First-principles data

zinc gallium tin arsenide (ZnGaSnAs3) (space group #44)
functional: PET-OMAD-S (machine-learned potential)
formation energy per atom: -0.17 eV/atom

BrF6Na (space group #166)
functional: AM05
hole effective mass mh* harmonically averaged over directions: 1.464 m_0

calcium selenate (space group #88)
functional: GGA-PBEsol
cell volume per atom: 12.3 Å3/atom

rubidium sodium manganese fluoride (RbNaMnF5) (space group #47)
functional: HSE06
density ρ: 3.088 g/cc
mean nearest-neighbor separation: 2.138 Å
a-axis length: 4.082 Å
unit-cell parameter b: 5.494 Å
unit-cell edge length c: 6.196 Å
avg. NN distance at the Na site (10 neighbors): 2.798 Å

Cu-Ti-Al compound CuTi4Al5 (space group #123), +1.5% shear, axes [001] and [110]
functional: HSE06
electronic density of states near the Fermi level (within about 0.2 eV): 0.484 states/eV per atom
E(ε) − E(0): 1.325 meV atom⁻¹
shearing stress (τ): 1.834 GPa

lanthanum ruthenium chromium silicide (LaRuCrSi2) (space group #119)
functional: HSE06
total magnetic moment per atom: 0.50 Bohr magnetons per atom

Sc-Pd-Ga compound ScPdGa (space group #62)
functional: r²SCAN
formation energy per atom: -0.92 eV/atom

PbCd4Se5 (space group I-4)
functional: HSE06
theoretical Eg (direct): 2.427 eV

strontium platinum germanide (SrPtGe) (space group #198)
functional: AM05
formation energy per atom: -0.85 eV/atom

N2SSeSr5 (space group #8)
functional: RS-DDH
theoretical Eg (direct): 1.890 eV

C16H2Br2F10N4 (space group #2), under 4 GPa pressure
functional: vdW-DF2
remark: doubtful
electron effective mass m*: 5.02 m_0

Ag4Zn2SnSiO8 (space group P1), -0.8% biaxial strain in the (100) plane
functional: HSE06
theoretical Eg (direct): 1.689 eV
E(ε) − E(0): 0.674 meV atom⁻¹
average in-plane stress (tensile positive): -0.935 GPa

TiMo3S4Se4 (space group P3m1)
functional: r²SCAN+D3(BJ)
remark: doubtful: the gap is so narrow that the bands may be crossed or inverted
theoretical E_gap: 0.02 eV

C24H16S2 (space group #4)
functional: B3LYP
theoretical E_gap: 2.95 eV

strontium magnesium lead telluride (SrMg2PbTe4) (space group #10)
functional: WC
cell volume per atom: 30.5 Å3/atom

ordered Cd2Ge0.5Si0.5O4 (space group #10), +2.4% biaxial strain parallel to (010), zero out-of-plane strain
functional: LDA
electron effective mass m*: 0.14 m_0